We ran RPBE//r²SCAN+rVV10 on the reaction Al-O-H* + GaMe3 → Al-O-GaMe2* + CH4 (next cycle's ligand exchange; following O-H* + AlMe3 → O-AlMe2* + CH4 and then O-AlMe2* + H2O → O-AlMe(OH)* + CH4 and then O-AlMe(OH)* + H2O → O-Al(OH)2* + CH4; the grafted Al is bonded to one O and one OH of the surface) on α-cristobalite SiO2(101) at a hydroxyl coverage of 4.9 nm⁻² (one OH per silanol Si) (1.63 nm² surface cell) (remark: r2SCAN+rVV10 missed its lab check on barriers; the reference surface relaxed to a lower form; the starting fragment isn't quite the equation's) and found that its activation barrier (from the adsorbed state) is 0.31 eV, its transition-state energy (relative to the separated reactants) is 0.10 eV and its reverse barrier (from the adsorbed products) is 1.55 eV.

When the band of the Al-O stretch of OH bonded to Al and In (one mode per cell) at the reacting site before the step O-AlCl2* + H2O → O-AlCl(OH)* + HCl (earlier: AlCl3 monomer binds at O-H and loses Cl as HCl) on amorphous InGaZnO4 surface model (OH coverage = 6.9 nm⁻²) (1.2 nm² supercell) is calculated with PBEsol (remark: not checked against measurements; one small patch, and a learned potential made the glass), the infrared intensity (per cell, field normal to the surface) is 45 km/mol.